MACE-MPA-0 (machine-learned potential) gives Hf3Sb2 in R-3m, No. 166 a ΔEf of -0.3 eV/atom.

DFT (PBEsol) predicts that tetragonal SrC2 in I4/mmm, No. 139 (biaxially strained by -4.5% in the (001) plane, cell otherwise fixed) has a calculated minimum direct energy gap of 1.933 eV.

r²SCAN+SOC gives YCr2SiP in I4mm (remark: not the ground state) a net magnetization of 1.0 Bohr magnetons per atom.

r²SCAN+D3(BJ)-ATM gives AgAl3Sc2Se8 in Imm2, No. 44 a ΔEf of -1.2 eV/atom.